Calculated properties

r2SCAN run on tetragonal Co4Ni (I4/m, tetragonal) finished: mean on site force constant (Co) = 145 N/m, mean on site force constant (Ni) = 149 N/m
r2SCAN run on cubic rubidium (Im-3m, cubic) (remark: At 298 K the displacement of Rb is too large for harmonic theory to hold) finished: mean on site force constant (Rb) = 5 N/m